Computed values

A single antimony impurity atom in Ti2CN [R-3m] was studied in r2SCAN, where its solution energy of Sb equals 5.57 eV, its enthalpy of solution of Sb at saturation equals 5.57 eV and its Sb impurity relaxation volume Ω_rel equals 6.9 Å³.